Compound  Space group  System  Method  Remark  Result
cubic Ca₂AgAu  Fm3̄m  -  r2SCAN meta-GGA  without LO-TO splitting  highest zone-center phonon 204 cm⁻¹
tetragonal ordered In₂Sb₀.₅P₀.₅Bi  I4̄  -  DFT-LDA  -  computed band gap 0.0 eV
TaTi3  I4/mmm  -  GGA-PBEsol  -  formation energy 0.1 eV per atom
orthorhombic Nb₈Tl  Fmmm  -  r2SCAN meta-GGA  -  volume 19 Å³ per atom
HfOs4Pt  F-43m  -  DFT-LDA  -  density of states within about 0.2 eV of the Fermi level 1.528 states/eV per atom
orthorhombic Rb₂PdF₂Cl₂  Pmm2  -  GGA-PBEsol  -  static dielectric constant 5
hexagonal InSeF  P6₃mc  -  SevenNet-0 (machine-learned potential)  doubtful: the cell is unstable against strain in DFT  elastic constant C11 42.20 GPa; elastic constant C12 119.7 GPa; elastic constant C13 53.92 GPa; elastic constant C33 89.60 GPa; elastic constant C44 24.29 GPa
tetragonal Zr₆Ti₄CuAg  I4/mmm  -  SCAN+rVV10  -  formation energy 0.0 eV per atom
tetragonal BaCd₂AuZn  I4mm  -  HSE06 hybrid DFT  doubtful: it includes the strain energy of another functional's geometry  formation energy -0.4 eV per atom
trigonal Zr₃NbGa₂N₂  P3m1  -  BEEF-vdW  -  computed band gap 0.0 eV
ZrFeRhGa  F-43m  at 12 GPa  HSE06 hybrid DFT  without LO-TO splitting  highest zone-center phonon 274 cm⁻¹
monoclinic Hf₂ZrS₂Se₄  C2/m  -1% biaxial strain in the (001) plane  HSE06+D3(BJ)  -  computed smallest direct gap 1.118 eV; energy relative to the unstrained cell 1.334 meV/atom; mean in-plane stress, positive in tension -0.953 GPa
monoclinic ZnSc₂SeS₃  Cm  -  HSE06 hybrid DFT  -  computed smallest direct gap 3.225 eV
cubic ordered GaSb₀.₈₇₅As₀.₁₂₅  F4̄3m  -  HSE06 hybrid DFT  doubtful: it includes the strain energy of another functional's geometry  energy of mixing from GaAs and GaSb in the F-43m structure 16.09 meV/atom
InGa2AlAs4  Pmm2  +0.8% biaxial strain in the (001) plane  HSE06 hybrid DFT  -  lattice constant a 4.118 Å; lattice constant b 4.122 Å; lattice constant c 11.52 Å; density 4.932 g/cm³; mean distance to the nearest neighbour 2.495 Å; shortest distance from As to its first shell of neighbours 2.471 Å
trigonal Zr₂PtS₄Se₂  P3m1  -  rVV10  -  bulk modulus 41 GPa